r2SCAN run on C1 N1 Ti6 [P-31c] finished: mass density = 4.61 g/cm³, energy relative to the most stable decomposition products = 58 meV atom⁻¹, cohesive energy = 5.84 eV per atom, electronic density of states at the Fermi level N(EF) = 0.75 per eV per atom